Compound & Case & Method & Remark & Result \\
\hline
TiN(111), with a full layer of O in the places of the next N, and H on one O in three & reaction O-H* + MoO2Cl2 → O-MoO2Cl* + HCl, 0.93 nm² cell & RPBE//r2SCAN+rVV10 & r2SCAN+rVV10 missed its lab check on barriers; crowded by its periodic images; the adsorbed molecule is an ion; the path was followed in a higher electronic state & energy barrier with respect to the adsorbed state 0.94 eV \\
a-InGaZnO$_4$ (6.9 OH/nm²) & surface O atom (bonded to Ga, and to Ta of the adsorbate; 1.0 Å below the adsorbate-free surface's top heavy atom) beside reacted TaCl5 (split into Cl4Ta (on In and O) and Cl (on Ga)), surface coverage 0.86 nm⁻² & r2SCAN ΔSCF on r2SCAN+rVV10 geometries & its lab check passed, but had no case like this; one small patch, and a learned potential made the glass; the surface is metastable, as it has a lower form; other products may be lower & BE(O 1s) relative to E$_{vac}$ of the surface prior to adsorption (single-line experimental calibration) 535.36 eV; O 1s chemical shift referenced to the substrate's own O 1s line 0.81 eV; O 1s XPS shift due to initial-state effects, measured from the substrate's own peak 0.70 eV; ΔBE_final(O 1s) vs. substrate peak 0.11 eV \\
Al(CH$_3$)I$_2$ on the (110) surface of molybdenum & - & detailed balance with unit sticking on r2SCAN+rVV10//rev-vdW-DF2 & the same calculation in rev-vdW-DF2 missed its lab check on binding energies; a bond is so stretched that an adsorbate may be little more than its pieces; a pose with a barely broken bond is lower; some starts fell apart, so it may be short-lived & base-10 logarithm of the desorption rate constant in s⁻¹ at 200 °C -30.0; base-10 logarithm of the desorption rate constant in s⁻¹ at 300 °C -21.7; base-10 logarithm of the desorption rate constant in s⁻¹ at 400 °C -15.9 \\
gas-phase abstraction SiH(N(CH3)2)3 + OH → Si(N(CH3)2)3 + H2O & - & ωB97X-D3(BJ) & - & length of the first reactant's silicon–hydrogen bond undergoing reaction 1.49 Å; Mayer bond index for the Si-H bond that reacts in the first reactant 0.97; atomic charge of Si in the first reactant from Hirshfeld population analysis 0.41 e \\
reaction CH$_2$CHCO* + O* → CHCHCO* + OH* on the Rh(111) surface & - & harmonic transition-state theory on r2SCAN+rVV10//rev-vdW-DF2 & the same calculation in rev-vdW-DF2 missed its lab check on barriers; the slab's lower magnetic state isn't used & lg(k$_f$/s⁻¹) at 200 °C, site-normalised, unit coverages -2.0; lg(k$_f$/s⁻¹) at 300 °C, site-normalised, unit coverages 0.7; lg(k$_f$/s⁻¹) at 400 °C, site-normalised, unit coverages 2.6; log10 of the reverse reaction rate per site in s⁻¹ at unit coverages and 300 °C 1.2 \\
gas-phase dissociative electron attachment e⁻ + Si(NMe2)3(OiPr) → Si(NMe2)3 + OiPr⁻ & - & PBE0-D3(BJ)//ωB97X-D3(BJ) & not checked against measurements & thermodynamic threshold (T = 0 K) 3.35 eV \\
O + Y system (two neutral atoms in free space) & lowest-energy electronic solution found, classical scattering integral over the repulsive part of the pair potential, energy as E$_{CM}$ & scalar-relativistic PBE0 & not checked against measurements & σ$_{MT}$(E = 100 eV) 2.57 Å²; σ$_{MT}$(E = 300 eV) 1.60 Å²; σ$_{MT}$(E = 1000 eV) 0.779 Å²; σ$_{MT}$(E = 3000 eV) 0.346 Å² \\
Pt(001)/wz-AlN(0001)/Pt(001) heterostructure under short-circuit conditions & monodomain ferroelectric 8 cation layers thick, fcc Pt strained to be commensurate with it, sharp interfaces, layers indexed from the interface where P points into the film & r2SCAN+rVV10 & not checked against measurements & out-of-plane polar cation–anion displacement δ$_z$ in cation plane 1 0.51 Å; out-of-plane polar cation–anion displacement δ$_z$ in cation plane 2 0.59 Å; out-of-plane polar cation–anion displacement δ$_z$ in cation plane 3 0.59 Å; out-of-plane polar cation–anion displacement δ$_z$ in cation plane 4 0.59 Å; out-of-plane polar cation–anion displacement δ$_z$ in cation plane 5 0.59 Å; out-of-plane polar cation–anion displacement δ$_z$ in cation plane 6 0.59 Å \\